the reaction RhCl(CO)2* → Rh(CO)2* + Cl* on Rh(111) precovered with 5.0 C2H5 per nm², 1.01 nm² cell
functional: optB88-vdW//rev-vdW-DF2
remark: the same calculation in rev-vdW-DF2 missed its lab check on clean surfaces' barriers
transition-state energy relative to the gas-phase reactant: -2.08 eV
change in transition-state energy from the clean surface, with both energies relative to the gas: 1.22 eV

HCOOH* dissociation to COOH* and H* on the Ir(211) surface at a Cp precoverage of 1.6 nm⁻², slab area 1.82 × 10⁻¹⁴ cm² per cell
functional: optB88-vdW//rev-vdW-DF2
remark: the same calculation in rev-vdW-DF2 missed its lab check on clean surfaces' barriers; any barrier to entering the layer is left out
transition-state energy relative to the gas-phase reactant: -0.87 eV

the reaction Ru(dmpd)2* → Ru(CH3C(CH)CHC(CH2)CH3)(dmpd)* + H* on Ru(0001) precovered with 10.1 H per nm², 1.59 nm² cell, dmpd: 2,4-dimethylpentadienyl
functional: r2SCAN+rVV10//rev-vdW-DF2
remark: the same calculation in rev-vdW-DF2 missed its lab check on clean surfaces' barriers; the search may have missed a lower arrangement of the layer; any barrier to entering the layer is left out
transition-state energy relative to the gas-phase reactant: -1.24 eV

dissociation of adsorbed MoO2F2 into adsorbed MoOF2 and O on F-precovered Mo(110) (10.7 F atoms per nm²), slab area 1.12 × 10⁻¹⁴ cm² per cell
functional: optB88-vdW//rev-vdW-DF2
remark: the same calculation in rev-vdW-DF2 missed its lab check on clean surfaces' barriers; the layer has a lower arrangement that the search missed; the layer rearranges into a higher form than its reference, and a lower one may exist; only an estimate, as no saddle converged
transition-state energy relative to the gas-phase reactant: -2.84 eV